formula  system  functional  remark  result
α-cristobalite SiO₂(101) surface with a single-silanol density of 4.9 nm⁻²  reaction O-Ge(OMe)3* + Sb(SiMe3)3 → O-Ge(OMe)2(Sb(SiMe3)2)* + SiMe3(OMe) (ligand swap with a co-reactant; following O-H* + Ge(OMe)4 → O-Ge(OMe)3* + MeOH; the grafted Ge is bonded to one O of the surface), surface supercell of 1.63 nm²  rev-vdW-DF2//r2SCAN+rVV10  not checked against measurements  adsorption energy of the reactant before it reacts (negative values mean binding) -0.67 eV; energy of the separated products relative to the separated reactants -1.39 eV; energy of reaction from isolated reactants to isolated products, at the best site identified -1.54 eV; energy of the adsorbed products relative to the separated reactants, before desorption -1.75 eV; ΔE_des of the gaseous product 0.35 eV
Si(100)-(2×1)-H with singly H-terminated dimer atoms  reaction Si-H* + SbCl3 → Si-SbCl2* + HCl (ligand exchange on a hydrogen-ended surface), surface supercell of 1.18 nm²  ωB97M-V//r2SCAN+rVV10  not checked against measurements  adsorption energy of the reactant before it reacts (negative values mean binding) -0.50 eV; energy of the separated products relative to the separated reactants -0.05 eV; energy of the adsorbed products relative to the separated reactants, before desorption -0.09 eV; ΔE_des of the gaseous product 0.03 eV
hydrogen-passivated germanium (110) surface outside the reaction site  reaction AlCl3(g) → AlCl2* + Cl* (dissociative adsorption) at two bonded surface atoms (bare Ge and bare Ge), surface supercell of 1.36 nm²  HSE06-D3(BJ)//r2SCAN+rVV10 with a ωB97M-V cluster correction  not checked against measurements  adsorption energy of the reactant before it reacts (negative values mean binding) -1.72 eV; reaction energy from separated reactants to product -1.50 eV
pristine (101̄0) facet of β-phase Si₃N₄  etch step HF(g) → F (on 1 Si) + H (on 1 N), with the surface's N-Si parted (HF splitting its H-F bond, starting over Si and N), in-plane cell area of 1.32 nm²  HSE06-D3(BJ)//r2SCAN+rVV10  not checked against measurements  ΔE_ads prior to reaction (< 0 when bound) -0.63 eV; product energy relative to the separated reactants -2.62 eV